Calculated properties

We ran HSE06 on a threefold-coordinated Si atom with one dangling bond and three O neighbours, near the interface between SiO2 and Si(111) (distance from interface 2 into the amorphous SiO2: 4.8 Å) (remark: one site in one model; shallow levels aren't counted) and found that its stable defect charge at EF − EV = 0, with EV that of Si is 1 e and its stable charge q with the Fermi energy at the bottom of the Si conduction band is 0.00 e.
When V_O near the m-HfO2(001)/a-SiO2 interface (a-SiO2 side, 2.0 Å from interface 1, site with 2 Si nearest neighbors) is calculated with HSE06 (remark: one site in one model; a metastable level; a nearby site is lower; a lower state of another sort isn't counted; this method missed its lab check; includes rebonding), the vertical charge-transition level from +1 to 0, measured from the m-HfO2 valence-band maximum is 5.93 eV, the Franck-Condon relaxation energy in charge state 0 after the vertical transition from +1 is 1.91 eV, the vertical charge-transition level from 0 to +1, measured from the m-HfO2 valence-band maximum is 0.40 eV, the Franck-Condon relaxation energy in charge state +1 after the vertical transition from 0 is 3.63 eV and the mass-weighted structural difference between the equilibrium geometries in charge states +1 and 0 is 12.8 amu^½ Å.
We ran ωB97M-V//ωB97X-D3(BJ) on the gas-phase DEA channel ZrF(OH)3 + e⁻ → ZrF(OH)2 + OH⁻ (remark: not checked against measurements) and found that its thermochemical threshold at 0 K is 3.73 eV.
When polar orthorhombic (Pca2_1) Hf0.5Zr0.5O2, Y on 3.12% of cation sites, Sc on 3.12% of cation sites, compensating O vacancies on 1.56% of O sites (mechanically free, single SQS configuration Hf15Zr15YScO63, uniform polarization flip, spacer layers turn polar and polar layers turn into spacers) is calculated with HSE06 on r2SCAN+rVV10 geometries (remark: the band's highest image may be no saddle; another path to the same state is lower), the calculated energy band gap (at the transition state) is 5.26 eV.
When the gas-phase ion-pair formation e⁻ + Ga(C5Me5) → Ga⁺ + C5Me5⁻ + e⁻ is calculated with PBE0-D3(BJ)//ωB97X-D3(BJ) (remark: not checked against measurements), the thermochemical threshold at 0 K is 8.13 eV.
When polar orthorhombic (Pca21) Hf0.5Zr0.5O2 with Ga on 9.38% of the cation sites and V on 9.38% of the cation sites (σ = 0, single SQS configuration, Hf13Zr13Ga3V3O64) is calculated with r2SCAN+rVV10 (remark: not checked against measurements), the mean electronic dielectric constant is 5.13.
When gaseous W(OH)Cl4 is calculated with ωB97M-V//ωB97X-D3(BJ), the ground-state multiplicity is 2.
We ran r²SCAN on a Zn atom (neighbours O at 1.88, 1.99, 2.05 and 2.10 Å; nearest metal Ga at 2.92 Å; 3.76 Å from the defect) at interstitial H (charge +1; as a hydroxyl; nearest metals Ga at 2.4 Å, Ga at 2.4 Å, Ga at 2.7 Å, Ga at 2.8 Å and Ga at 3.2 Å) in amorphous oxide with a metal composition of In:Ga:Zn = 1:2:1 (remark: such values missed their lab check; a learned potential made the glass; includes a lasting rearrangement of the glass) and found that its ⁶⁷Zn quadrupolar coupling constant C_Q is -22.6 MHz and its quadrupolar asymmetry is 0.82.